DFT results

Q: What does r2SCAN+rVV10//rev-vdW-DF2 give for the elementary step COH* → OH* + C* on NiAl(100) with Al termination (remark: not checked against measurements)?
A: The surface reaction energy ΔE, each adsorbate in its own cell is -2.90 eV.

Q: What does r2SCAN+rVV10//rev-vdW-DF2 give for the reaction SiH3Cl* → SiH2Cl* + H* on Si-terminated C54-TiSi2(111) precovered with 4.4 CH3CH(CH3)O per nm² (1.36 nm² cell) (remark: not checked against measurements; the surface itself rearranges; the layer rearranges into a lower form than its reference; an adsorbed state may be short-lived; the layer rearranges into a higher form than its reference, and a lower one may exist; the layer has a lower arrangement that the search missed; the search may have missed a lower arrangement of the layer)?
A: The surface reaction energy ΔE, each adsorbate in its own cell is 0.23 eV.

Q: What does rev-vdW-DF2 give for the reaction Al(CH3CH(CH2)CH3)3I* + Cu* → Al(CH3CH(CH2)CH3)2I* + Cu(CH3CH(CH2)CH3)* on Al/Cu-terminated θ-CuAl2(101) (remark: this method puts whole depositions too far uphill; a bond is so stretched that an adsorbate may be little more than its pieces)?
A: The surface reaction energy ΔE, each adsorbate in its own cell is -0.31 eV.

Q: What does rev-vdW-DF2 give for the bond-scission step acac(ad) → CH3C(O)CHC(CH2)O(ad) + H(ad) on the Ir(100) facet (acac: acetylacetonate) (remark: not checked against measurements)?
A: The surface reaction energy ΔE, each adsorbate in its own cell is -0.56 eV.